Task: estimate the HSE06@PBE result for O₄SnZn₂ in Pbam (ε_biax = +0.5% in the (001) plane).
Answer: calculated Eg 2.97 eV

Q: What does rVV10 give for PbSe₂Zn in P6₃mc?
A: The ΔHf is -0.51 eV/atom.